First-principles data

Crystal	Space group	Functional	Net moment [μB per atom]
trigonal Cu7Ni5	No. 156	SOGGA	0.01